thallium zirconium selenide (Tl₂ZrSe₃) (space group P2₁/m, #11), (102̄) facet by DFT (r2SCAN) -> E_surf 0.1 J/m²
MnFeCo₄ intermetallic (space group P3m1, #156) by DFT (r2SCAN) -> volume 11 A^3/atom
NaMoOBr2F3 (space group C2/m) by rev-vdW-DF2 -> calculated density 3.70 g/cm3
In3AsTe3 (space group Pmm2) by hybrid DFT (HSE06) -> theoretical VBM–CBM gap 0.5 eV
lanthanum aluminum nitride (LaAlN₂) (space group I4̄2d, #122) by DFT (r2SCAN) -> shear modulus μ 60 GPa, elastic modulus 157 GPa
thorium molybdenum oxide (ThMo₂O₆) (space group Pnma, #62) by r2SCAN+U -> calculated density 7.44 g/cm3, energy relative to competing phases 84 meV/atom
potassium beryllium phosphide (KBeP) (space group P6₃/mmc, #194), temperature: 300 by Boltzmann equation in PET-MAD, on a structure that the potential relaxed and DFT didn't -> proportion of lattice thermal conductivity due to interband phonon tunnelling at room temperature (Boltzmann transport, machine-learned interatomic potential) 0.00 %, four-phonon scattering fraction for heat-carrying phonons at room temperature (BTE, MLIP) 19.0 %, MFP below which phonons contribute 50% of κ_lat at room temperature (ML potential, BTE) 25.3 nm, κ_L along a at room temperature (MLIP, BTE) 20.74 W/m-K, b-axis lattice thermal conductivity at room temperature (machine-learned interatomic potential, phonon BTE) 20.74 W/m-K, κ_L along c at room temperature (MLIP-BTE) 5.84 W/m-K
InSb₃S₆ (space group C2/m, #12) by r2SCAN+rVV10 -> ε(0) 67
Sc5As4Se (space group I4/m) by DFT (r2SCAN) -> shear modulus μ 63 GPa, elastic modulus 155 GPa
barium silver oxide (BaAg₂O₂) (space group I4₁/amd, #141), carriers: electrons by a thermal average over PBEsol's bands (fitted to HSE06's) -> m*_cond (electrons, HSE06 bands) 0.828 m_e
ZnAl2Te4 (space group Pc), (10-1) surface by DFT (r2SCAN) -> E_surf 0.4 J/m²
magnesium aluminum titanium nitride (Mg₂AlTi₉N₁₂) (space group P2/m, #10) by DFT (r2SCAN) -> shear modulus μ 201 GPa, elastic modulus 483 GPa